Crystal; Case; Theory; Remark; Result
GaSb (space group F-43m) doped with 5.5×10²⁰ cm⁻³ Hg occupying 3.12% of the Ga sublattice; ordered neutral dopants, r2SCAN+rVV10 lattice parameters of the pristine host, spin-orbit coupling neglected; TASK on r2SCAN geometries; not checked against measurements; hole–dopant scattering potential (rms matrix element × cell volume) for states 0.52 Å⁻¹ apart and 0.30 eV from the band edge 110 eV Å³
Mg-doped Ge (Fd-3m, 6.8×10²⁰ cm⁻³, 1.56 at.% substitutional Mg); periodic dopants in the neutral charge state, undoped r2SCAN lattice vectors, spin-orbit effects omitted, bottom of the conduction band taken at L; TASK on r2SCAN geometries; not checked against measurements; hole–dopant scattering potential (rms matrix element × cell volume) for states 0.55 Å⁻¹ apart and 0.38 eV from the band edge 170 eV Å³
tin-doped P6₃mc GaN with 1.39% substitution on the nitrogen sublattice (6.1×10²⁰ dopant atoms/cm³); periodic charge-neutral doping, pristine r2SCAN lattice constants, SOC not included; TASK on r2SCAN geometries; not checked against measurements; hole–dopant scattering potential (rms matrix element × cell volume) for states 0.40 Å⁻¹ apart and 0.08 eV from the band edge 67 eV Å³
BP (space group F-43m) doped with 6.7×10²⁰ cm⁻³ C occupying 1.56% of the P sublattice; periodic charge-neutral doping, pristine r2SCAN lattice constants, SOC not included; TASK on r2SCAN geometries; not checked against measurements; hole–dopant scattering potential (rms matrix element × cell volume) for states 0.60 Å⁻¹ apart and 0.33 eV from the band edge 15 eV Å³
GaSb (space group F-43m) doped with 2.7×10²⁰ cm⁻³ Zn occupying 1.56% of the Ga sublattice; ordered neutral dopants, r2SCAN+rVV10 lattice parameters of the pristine host, spin-orbit coupling neglected; TASK on r2SCAN geometries; not checked against measurements; hole–dopant scattering potential (rms matrix element × cell volume) for states 0.45 Å⁻¹ apart and 0.22 eV from the band edge 46 eV Å³
cubic BN (F-43m) with C/(C+N) = 6.25% (5.3×10²¹ cm⁻³); periodic charge-neutral doping, pristine r2SCAN lattice constants, SOC not included; HSE06 on r2SCAN geometries; not checked against measurements; hole–dopant scattering potential (rms matrix element × cell volume) for states 1.23 Å⁻¹ apart and 0.47 eV from the band edge 91 eV Å³
GaAlAs2 (P-4m2) with Cd on 6.25% of the Al sites (6.8×10²⁰ cm⁻³); ordered alloy, periodic array of neutral dopants, at the undoped r2SCAN lattice, no spin-orbit coupling; LAK on r2SCAN geometries; not checked against measurements; hole–dopant scattering potential (rms matrix element × cell volume) for states 0.55 Å⁻¹ apart and 0.21 eV from the band edge 8 eV Å³